cubic LaTiO3 by r2SCAN+rVV10 => DOS near EF (about ±0.2 eV) 0.411 states/eV per atom